DFT results

| Compound | Space group | Case | Theory | Remark | Result |
|---|---|---|---|---|---|
| 4H-SiC | P63mc | Ir on Si's site, on the 2b site with 4 C neighbours at a mean 1.89 Å | DD-RSH-CAM | - | ZPL position for hole capture by a center of charge 0 1.91 eV; Franck–Condon shift for hole capture at charge 0 0.30 eV; average phonon energy ⟨ħω⟩ for hole trapping at a defect of charge 0 86 meV; lower bound on the electron–phonon coupling strength (Huang–Rhys S) for hole capture at defect charge 0 3.5; classical barrier height Eb for nonradiative h⁺ capture at q = 0 2.19 eV; emission maximum assuming radiative hole capture by a center of charge 0 1.61 eV |
| BN | F-43m | Na on B's site | r2SCAN with HSE06 band edges + a polaron self-interaction correction | - | ZPL position for electron capture by a center of charge -1 2.94 eV; dFC (electron capture, initial charge state -1) 0.63 eV; ⟨ħω⟩ (e⁻ capture, initial q = -1) 129 meV; lower bound to the Huang-Rhys S factor for electron capture at a centre in charge state -1 4.8; configuration-coordinate crossing-point barrier for electron capture by the -1 charge state 2.13 eV; full width at half maximum of the emission band at 300 K for electron capture at charge -1 0.67 eV |
| 2H-tungsten(IV) sulfide | - | As substitutional on W | HSE06 | this method missed its lab check on levels | ZPL position for electron capture by a center of charge 0 1.25 eV; dFC (electron capture, initial charge state 0) 0.03 eV; emission peak energy for radiative electron capture in charge state 0 1.22 eV; full width at half maximum of the emission band at 300 K for electron capture at charge 0 0.09 eV |
| beta-Si3N4 | P63/m | interstitial P | HSE06 | a lower state may be missing; this method missed its lab check on levels | ZPL position for hole capture by a center of charge -1 3.06 eV; Franck–Condon shift for hole capture at charge -1 0.80 eV; average phonon energy ⟨ħω⟩ for hole trapping at a defect of charge -1 78 meV; lower bound on the electron–phonon coupling strength (Huang–Rhys S) for hole capture at defect charge -1 10.2; classical barrier height Eb for nonradiative h⁺ capture at q = -1 1.61 eV; emission maximum assuming radiative hole capture by a center of charge -1 2.26 eV |
| HfO2 | Pca21 | Re on Hf's site | r2SCAN with HSE06 band edges | - | ZPL position for electron capture by a center of charge +1 3.08 eV; dFC (electron capture, initial charge state +1) 1.45 eV; ⟨ħω⟩ (e⁻ capture, initial q = +1) 58 meV; lower bound to the Huang-Rhys S factor for electron capture at a centre in charge state +1 25.2; configuration-coordinate crossing-point barrier for electron capture by the +1 charge state 0.46 eV; full width at half maximum of the emission band at 300 K for electron capture at charge +1 0.76 eV |
| Si2ON2 (disilicon dinitride oxide) | Cmc21 | Sc substitutional on Si | HSE06 | a lower state may be missing; not checked against measurements | ZPL position for electron capture by a center of charge 0 5.78 eV; dFC (electron capture, initial charge state 0) 1.20 eV; ⟨ħω⟩ (e⁻ capture, initial q = 0) 86 meV; lower bound to the Huang-Rhys S factor for electron capture at a centre in charge state 0 13.9; configuration-coordinate crossing-point barrier for electron capture by the 0 charge state 4.39 eV; emission peak energy for radiative electron capture in charge state 0 4.59 eV |
| zinc blende Ge0.5Si0.5 | F-43m | Mn substitutional on Si | DD-RSH-CAM | may be too deep; this method missed its lab check on levels | ZPL position for electron capture by a center of charge 0 0.56 eV |
| monoclinic zirconium oxide | P21/c | Re substitutional on Zr | HSE06 | - | ZPL position for hole capture by a center of charge 0 2.98 eV; Franck–Condon shift for hole capture at charge 0 1.37 eV; average phonon energy ⟨ħω⟩ for hole trapping at a defect of charge 0 59 meV; lower bound on the electron–phonon coupling strength (Huang–Rhys S) for hole capture at defect charge 0 23.5; classical barrier height Eb for nonradiative h⁺ capture at q = 0 0.47 eV; emission maximum assuming radiative hole capture by a center of charge 0 1.61 eV |
| InP (indium monophosphide) | - | Ba substitutional on In | r2SCAN+rVV10 with HSE06 band edges | this method missed its lab check on levels | ZPL position for hole capture by a center of charge -1 0.72 eV |
| ordered GeSe0.75S0.25 | P-1 | C substitutional on Ge, ordered-alloy cell, site 2i, Se coordination number 3, mean interatomic distance to these Se atoms 2.55 Å | HSE06 | - | ZPL position for electron capture by a center of charge +1 0.81 eV; dFC (electron capture, initial charge state +1) 0.36 eV; ⟨ħω⟩ (e⁻ capture, initial q = +1) 19 meV; lower bound to the Huang-Rhys S factor for electron capture at a centre in charge state +1 18.6; configuration-coordinate crossing-point barrier for electron capture by the +1 charge state 0.14 eV; emission peak energy for radiative electron capture in charge state +1 0.45 eV |
| alpha-aluminium oxide | - | Pb substitutional on Al | r2SCAN with HSE06 band edges | this method missed its lab check on levels | ZPL position for hole capture by a center of charge 0 4.11 eV; Franck–Condon shift for hole capture at charge 0 1.25 eV; average phonon energy ⟨ħω⟩ for hole trapping at a defect of charge 0 75 meV; lower bound on the electron–phonon coupling strength (Huang–Rhys S) for hole capture at defect charge 0 16.7; classical barrier height Eb for nonradiative h⁺ capture at q = 0 1.64 eV; free-to-bound emission linewidth at 300 K (hole capture in charge state 0) 0.76 eV |
| 2H-molybdenum(IV) sulfide | P63/mmc | Be substitutional on Mo | r2SCAN+rVV10 with HSE06 band edges | - | ZPL position for hole capture by a center of charge -2 1.01 eV; Franck–Condon shift for hole capture at charge -2 0.06 eV; free-to-bound emission linewidth at 300 K (hole capture in charge state -2) 0.13 eV |
| MgO (magnesium monoxide) | - | interstitial Pd atom | r2SCAN with HSE06 band edges | a lower state may be missing | ZPL position for electron capture by a center of charge +1 3.42 eV; dFC (electron capture, initial charge state +1) 1.22 eV; ⟨ħω⟩ (e⁻ capture, initial q = +1) 68 meV; lower bound to the Huang-Rhys S factor for electron capture at a centre in charge state +1 18.0; configuration-coordinate crossing-point barrier for electron capture by the +1 charge state 0.98 eV; full width at half maximum of the emission band at 300 K for electron capture at charge +1 0.73 eV |
| GaN (gallium mononitride) | - | Ba substitutional on Ga | HSE06 | not checked against measurements | ZPL position for electron capture by a center of charge 0 2.20 eV; dFC (electron capture, initial charge state 0) 0.67 eV; ⟨ħω⟩ (e⁻ capture, initial q = 0) 51 meV; lower bound to the Huang-Rhys S factor for electron capture at a centre in charge state 0 13.2; configuration-coordinate crossing-point barrier for electron capture by the 0 charge state 0.86 eV; emission peak energy for radiative electron capture in charge state 0 1.52 eV |